First-principles data

PBE0-D3(BJ)//ωB97X-D3(BJ) predicts that the gas-phase dissociation ZnEt(NEt2) → Zn(NEt2) + C2H5 (remark: not checked against measurements) has a bond strength (BDE, 0 K) of 2.90 eV.

DFT-r2SCAN gives iron diffusing interstitially in IGZO [No. 10] (with its cations ordered, path: the lowest for long-range travel along one line, charge +2) (remark: a rival form or path lies close; the supercell may bias an open shell's anisotropy; not checked against measurements) a lowest principal component of the activation elastic dipole tensor, transition state minus the orientation average of the ground state (positive if the crystal expands) of -5.3 eV, an intermediate principal component of the activation elastic dipole, saddle point minus orientation-averaged ground state (positive if it expands the crystal) of -4.6 eV and a largest principal value of the saddle-point elastic dipole tensor relative to the orientationally averaged ground-state dipole tensor (positive for lattice expansion) of -0.2 eV.

scalar-relativistic MP2 predicts that a two-atom system of uncharged Ne and Ga in free space (head-on impact, CM-frame energies, lowest electronic state obtained) (remark: not checked against measurements; less sure, as one determinant describes the pair poorly) has a minimum interatomic separation R<sub>min</sub> in a collision at 300 eV of 0.634 Å.

PBE0-D3(BJ)//ωB97X-D3(BJ) predicts that the gas-phase dissociative electron attachment e⁻ + InMe(SiMe3) → InMe + SiMe3⁻ (remark: not checked against measurements) has a thermodynamic threshold (T = 0 K) of 0.40 eV.

transition-state theory on rev-vdW-DF2//r2SCAN+rVV10 gives tetrakis(dimethylamido)hafnium adsorbed on a full inhibitor layer of butylamine (bound by BuNH2 → C4H10N* + ½ H2; 2.5 per nm²) on bare (0001) face of ruthenium (1.57 nm² periodic slab, gas held at 10 Pa) (remark: not checked against measurements; with estimated vibrations) a lg θ<sub>eq</sub> for molecular adsorption at 250 °C, with no reactions considered of -8.1.

harmonic transition-state theory on rev-vdW-DF2 gives the decomposition of surface-bound CH<sub>3</sub>C(CH)CH<sub>3</sub> to surface-bound CH<sub>3</sub>C(CH)CH<sub>2</sub> and hydrogen adatom on Cu(111) (remark: this method missed its lab check on barriers) a log10 of the forward rate coefficient in s⁻¹ at 200 °C of 2.4, a log10 of the forward rate coefficient in s⁻¹ at 300 °C of 4.1, a log10 of the forward rate coefficient in s⁻¹ at 400 °C of 5.4 and a lg(k<sub>rev</sub>/s⁻¹) at 300 °C, site-normalised, unit coverages of 7.1.

HISS gives W on Ga's site with added H near the interface of amorphous SiO2 on amorphous InGaZnO4 (2.7 Å into the amorphous InGaZnO4 from interface 1) (remark: one site in one model; one charge is only metastable; the glass itself may hold the carrier; the same calculation in HSE06 missed its lab check) a (+1/0) charge transition level above the VBM of amorphous InGaZnO<sub>4</sub> of 4.09 eV.

CCSD(T)//ωB97X-D3(BJ) gives the gas-phase dissociation AlMe2(NMe2) → AlMe(NMe2) + CH3 (remark: not checked against measurements) a bond strength (BDE, 0 K) of 3.57 eV.

r2SCAN+rVV10 predicts that the reaction Ru(acac)2(CO)2 → Ru(acac)(CO)2* + acac* (Ru(acac)2(CO)2 = bis(acetylacetonato)dicarbonylruthenium) on bare (110) face of tungsten (supercell area of 1.48 nm²) (remark: crowded by its periodic images; the saddle covers only part of the step) has a partial charge of the reacting W atom at the transition state from Bader analysis of 0.48 e and a partial charge of the reacting Ru atom at the transition state from Bader analysis of 0.59 e.

binary-encounter-Bethe (BEB) theory on Hartree-Fock orbitals with an ωB97M-V threshold predicts that gaseous MoMeF2 (name: difluoro(methyl)molybdenum) (remark: not checked against measurements; Hartree-Fock's electronic state may differ from DFT's) has a total EI cross section (10 eV) of 0.0914 Å², a total EI cross section (12 eV) of 0.274 Å², a total EI cross section (15 eV) of 0.859 Å², a total EI cross section (20 eV) of 2.46 Å², a total EI cross section (30 eV) of 5.31 Å² and a total EI cross section (50 eV) of 7.90 Å².

harmonic transition-state theory on optB88-vdW//rev-vdW-DF2 predicts that the elementary step CHOH* → COH* + H* on Si-terminated MoSi<sub>2</sub>(10-11) (hexagonal phase) (remark: the same calculation in rev-vdW-DF2 missed its lab check on barriers; the barrier may be too low, as DFT didn't follow the whole path) has a log10 of the forward rate coefficient in s⁻¹ at 200 °C of 6.0, a log10 of the forward rate coefficient in s⁻¹ at 300 °C of 7.3, a log10 of the forward rate coefficient in s⁻¹ at 400 °C of 8.2 and a lg(k<sub>rev</sub>/s⁻¹) at 300 °C, site-normalised, unit coverages of 7.2.

DFT-r2SCAN predicts that an O atom (bonded to 1 In, 1 Ga and 1 Zn; 3.34 Å from the defect) at interstitial H (charge +1; as a hydroxyl; nearest metals Zn at 2.3 Å, Ga at 2.4 Å, Zn at 2.9 Å, Zn at 3.0 Å and In at 3.0 Å) in amorphous In-Ga-Zn oxide (In:Ga:Zn = 2:1:1) (remark: not checked against measurements; a learned potential made the glass; the structure isn't a minimum in HSE06; without the cell's charged background, about 0.2 eV higher per unit of positive charge; with the core hole its sign may differ) has a ΔE<sub>B</sub>(O 1s, initial state) with respect to the pristine-film O average of -0.19 eV and an initial-state ΔBE(O 1s) vs. the same atom without the defect of 0.09 eV.

TASK on r2SCAN geometries gives SiGe (F-43m) with Sb replacing 0.926% of the Si atoms (2.2×10²⁰ cm⁻³) (neutral dopants arranged periodically in an ordered alloy, fixed undoped r2SCAN cell, without spin-orbit interaction) (remark: not checked against measurements) a L-valley offset from the conduction band edge in the undoped material of 0.541 eV and a Δ(E<sub>L</sub> − E<sub>c</sub>) of the L conduction valley on doping of 0.006 eV.

optB88-vdW//r2SCAN+rVV10 gives the reaction HfCp(OMe)3 → Hf(OMe)3* + C5H5* (HfCp(OMe)3 = (cyclopentadienyl)trimethoxohafnium) on bare Mo(110) (1.12 nm² cell) (remark: r2SCAN+rVV10 missed its lab check on barriers; from a constrained structure, not a true saddle) a barrier height measured from the adsorbed state of 1.02 eV and an E<sub>TS</sub> − E(separated reactants) of -1.98 eV.

ωB97M-V//ωB97X-D3(BJ) predicts that the gas-phase dissociation FeCp(SiH3)(CO)⁺ (rearranged) → FeCp(CO)⁺ + SiH3 (remark: not checked against measurements; a ground state's spin is unsure) has an E<sub>diss</sub> at 0 K of 2.13 eV.

r2SCAN-D4//ωB97X-D3(BJ) gives the gas-phase dissociative ionization e⁻ + Bi(NH2)3 → Bi(NH2)2⁺ + NH2 + 2 e⁻ (remark: not checked against measurements) a thermodynamic threshold (T = 0 K) of 8.92 eV.

scalar-relativistic r2SCAN gives a two-atom system of uncharged S and Mn in free space (lowest unrestricted SCF solution located) a number of excess majority-spin electrons at a distance of 1.1 Å of 5, a number of excess majority-spin electrons at a distance of 1.2 Å of 5, a number of excess majority-spin electrons at a distance of 1.3 Å of 5, a number of excess majority-spin electrons at a distance of 1.4 Å of 5, a number of excess majority-spin electrons at a distance of 1.5 Å of 5 and a number of excess majority-spin electrons at a distance of 1.6 Å of 5.

ωB97M-V//ωB97X-D3(BJ) predicts that the dissociative attachment of a free electron to WOF (gas phase, products WO⁻ and F) (remark: not checked against measurements) has a thermodynamic threshold (T = 0 K) of 4.79 eV.

harmonic transition-state theory on r2SCAN+rVV10//rev-vdW-DF2 gives the reaction IrO(Cp)* → Ir(Cp)* + O* on Ir(111) (remark: the same calculation in rev-vdW-DF2 missed its lab check on barriers; the barrier may be far too high, as the path may not begin at the reactant's lowest pose) a log10 of the forward rate coefficient in s⁻¹ at 200 °C of 7.3, a log10 of the forward rate coefficient in s⁻¹ at 300 °C of 8.5, a log10 of the forward rate coefficient in s⁻¹ at 400 °C of 9.4 and a lg(k<sub>rev</sub>/s⁻¹) at 300 °C, site-normalised, unit coverages of 5.3.

G₀W₀@r2SCAN + r2SCAN relaxation energies predicts that the silver interstitial in hexagonal lanthana (remark: a lower state may be missing; less sure for a partly filled d or f shell; r2SCAN misplaces the host's 4f levels; the host's gap may be too narrow; not converged with the cell's size; not checked against measurements) has a (2+/+) thermodynamic transition level above the valence band edge of 0.76 eV and a (+/-) thermodynamic transition level above the valence band edge of 4.19 eV.

HISS + transition-state theory with a kT/h prefactor gives oxygen vacancy near the a-Al<sub>2</sub>O<sub>3</sub>/a-InGaZn<sub>4</sub>O<sub>7</sub> interface (0.4 Å into the amorphous Al2O3 from interface 2, total charge +2, reaction: H in the O vacancy + H on a nearby anion → the vacancy + H2) (remark: one path at one site in one model; more than one step, with one saddle converged; not checked against measurements) a log10 of the ZPE-corrected forward rate constant in s⁻¹ at 125 °C of 2.3, a log10 of the ZPE-corrected forward rate constant in s⁻¹ at 400 °C of 6.9, a log10(k<sub>rev</sub>/s⁻¹) with zero-point energy correction at 125 °C of 10.5 and a log10(k<sub>rev</sub>/s⁻¹) with zero-point energy correction at 400 °C of 11.7.

transition-state theory on CCSD(T)//PBE0-D3(BJ) gives the gas-phase reaction ZnH(OSiMe3) → Zn + SiMe3(OH) (remark: not checked against measurements) a log10 of the high-pressure-limit rate constant in s⁻¹ at 200 °C of -17.1, a log10 of the high-pressure-limit rate constant in s⁻¹ at 300 °C of -11.7 and a log10 of the high-pressure-limit rate constant in s⁻¹ at 400 °C of -8.0.

HSE06 + Boltzmann transport with a constant mean free path predicts that ThCr2Si2-type BaRh2As2 [I4/mmm] (r2SCAN structure) (remark: not checked against measurements) has a three-axis-averaged transverse orbital Δρ/ρ(0) at Bℓ = 100 T nm (ℓ the mean free path) of 0.55 %, a three-axis-averaged transverse orbital Δρ/ρ(0) at Bℓ = 1000 T nm (ℓ the mean free path) of 25 %, an orbital Δρ/ρ (B ∥ I, three-axis average, Bℓ = 100 T nm) of 0.29 % and an orbital Δρ/ρ (B ∥ I, three-axis average, Bℓ = 1000 T nm) of 12 %.

HSE06 on r2SCAN geometries predicts that an O atom (bonded to 2 In and 2 Ga; 2.45 Å from the defect) at an O vacancy holding one H (charge +1; as H on metal; the missing O was bonded to 1 In and 2 Ga; nearest metals Ga at 1.8 Å, In at 1.9 Å, Ga at 2.2 Å, Ga at 3.6 Å and Ga at 3.7 Å) in amorphous In-Ga-Zn oxide (In:Ga:Zn = 1:2:1) (remark: such values missed their lab check; a learned potential made the glass; includes a lasting rearrangement of the glass; the sign means little, as η is near 1) has a ¹⁷O C_Q of -4.30 MHz.

DFT-PBEsol gives LaAlO<sub>3</sub> perovskite (film orientation: (111), biaxial strain: -2%, SG: C2/m, axes: pseudocubic, a ≤ b ≤ c) (remark: the same calculation in r2SCAN+rVV10 missed its lab check; r2SCAN+rVV10 missed a lab check of how strain shifts anatase's soft mode) a frequency of the a-polarised soft phonon of 179 cm⁻¹, a frequency of the b-polarised soft phonon of 179 cm⁻¹, a frequency of the c-polarised soft phonon of 179 cm⁻¹, a relative contribution of the soft mode to the lattice dielectric constant along a of 0.50, a soft-mode fraction of the ionic dielectric constant along b of 0.18 and a fractional soft-mode contribution to ε<sub>ion</sub> along c of 0.14.

LDA on r2SCAN+rVV10 geometries gives Al substituting for Hf paired with an O vacancy at the 180° domain wall on (110) in polar orthorhombic (Pca2₁) Hf<sub>0.5</sub>Zr<sub>0.5</sub>O<sub>2</sub> (with the tetragonal pattern reversed and the polar layers in register, cations ordered in planes that alternate along c, charge +1, defect at (0, 0, 0) and (0.25, -0.25, -0.25) of the non-polar parent's cell, 3-fold O site, one defect per 74 Å² of wall, wall moving with oxygen crossing the cation plane) (remark: not checked against measurements; depends on the cell's width) a ΔE‡ for motion of the undefected domain wall, same area of wall of 0.257 eV.

B2GP-PLYP-D3(BJ)//ωB97X-D3(BJ) gives gaseous MoCl2(NMe2) (name: dichloro(dimethylamido)molybdenum) (remark: not checked against measurements; spin-contaminated) a first vertical ionization energy of 8.09 eV, an adiabatic ionisation potential (AIP) of 7.67 eV and a negative-ion vertical detachment energy of 2.32 eV.

r2SCAN+rVV10 gives rock-salt Ga<sub>0.75</sub>Sc<sub>0.25</sub>N doped with 16.7 at.% Al (cation basis) (zero stress, one Ga<sub>28</sub>Sc<sub>12</sub>Al<sub>8</sub>N<sub>48</sub> special quasirandom structure (SQS)) a mean Bader net atomic charge on gallium of 1.72 e, a mean Bader net atomic charge on scandium of 1.92 e, a mean Bader net atomic charge on aluminum of 2.52 e and a mean Bader net atomic charge on nitrogen of -1.90 e.

B2GP-PLYP-D3(BJ)//ωB97X-D3(BJ) gives gaseous RuFCl3 (name: trichlorofluororuthenium) (remark: not checked against measurements; a ground state's spin is unsure) a first vertical ionization energy of 9.64 eV, an adiabatic ionisation potential (AIP) of 9.62 eV, an electron affinity (vertical) of 2.71 eV and an EA (adiabatic) of 4.21 eV.

ωB97X-D3(BJ) predicts that gaseous SiMe2(OMe) (name: methoxodimethylsilicon) has a zero-point energy correction of 3.165 eV.

DFT-HSE06 gives a vacancy of Mg in MgO [Fm-3m] (charge +1, spin 3/2, about C2v symmetry, nucleus: O with 5 Mg at 2.01 to 2.05 Å, 3.07 Å from the atom with the most spin) (remark: HSE06, which gave the structure, may spread the hole too far) a ¹⁷O A-tensor eigenvalue of smallest magnitude of 1.58 MHz, a principal component of A(¹⁷O) with the second-largest magnitude of -1.97 MHz, a largest-magnitude principal value of the ¹⁷O hyperfine tensor of -3.25 MHz and a core-polarisation term of the isotropic ¹⁷O HFCC of 2.19 MHz.

r2SCAN+rVV10 predicts that hydroxylated α-Al<sub>2</sub>O<sub>3</sub>(0001) with 15.3 bridge-bonded OH per nm², after HF adsorption of 2.9 per nm² (cell area 1.37 nm²) (remark: a rebuilt layer, which a real surface needn't reach) has a ⟨q<sub>Bader</sub>⟩, added F, CN_Al = 2 of -0.91 e and a mean F-Al bond length for added F bonded to 2 Al of 1.849 Å.